DFT results

| crystal | symmetry | case | method | remark | isotropic hyperfine parameter a for ¹⁷O [MHz] | uniaxial hyperfine constant b of the oxygen-17 nucleus (A∥ = a + 2b) [MHz] | ¹⁷O quadrupole coupling constant [MHz] | local spin population from Voronoi analysis [electrons] |
|---|---|---|---|---|---|---|---|---|
| HfO2 | Pca21 | Al on Hf's site next to F on O's site, charge +1, spin 1/2, on the O site with 3 Hf at a mean 2.10 Å, about C1 symmetry, nucleus: O with 3 Hf at 2.01 to 2.21 Å, 2.78 Å from the atom with the most spin | PBEsol on HSE06 geometries | a lower, rearranged state exists; the electron may be partly the host's own | -4.82 | -7.67 | 1.52 | 0.048 |